hexagonal Fe₃Pt [P6₃/mmc] | r2SCAN | mass density: 11.36 g/cm³ | E_hull (compound itself excluded from the hull): 91 meV/atom | energy of cohesion: 5.03 eV atom⁻¹ | electronic DOS g(E_F): 0.72 per eV per atom
delafossite AuAlO₂ [R3̄m], (011̄5) slab | r2SCAN | surface energy σ: 1.30 J/m^2
triclinic Ta₂As₄O₁₁ [P1̄] | r2SCAN | bulk modulus B: 36 GPa
O3-sodium cobalt oxide | r2SCAN+U | r2SCAN+U BTE 4ph share of heat-carrying phonon scattering at T = 300 K: 9.5 %
L10 NiCu | r2SCAN | E_form: 0.08 eV atom⁻¹
orthorhombic V₁₂Ge₃Sb [Pmmm] | PBEsol | bulk modulus B: 197 GPa
tetragonal FeCrTeO₆ [P4̄2₁m], temperature: 300 | r2SCAN (remark: without scattering by spins) | lattice contribution to the thermal conductivity at 300 K, maximized over direction (Boltzmann equation, r2SCAN functional): 20.69 W/mK | directionally averaged lattice thermal conductivity κ_l at 300 K for a monoisotopic composition (Peierls–Boltzmann equation, r2SCAN): 20.41 W/mK | lattice contribution to the thermal conductivity along a at 300 K (Boltzmann transport, r2SCAN functional): 19.82 W/mK | κ_ph(300 K) parallel to b from the Peierls–Boltzmann equation at the r²SCAN level: 19.82 W/mK | c-axis lattice thermal conductivity at 300 K from the Boltzmann transport equation with r2SCAN: 20.69 W/mK
LaIr2O6 [P-31m] | r2SCAN | average volume per atom: 13.6 Å^3/atom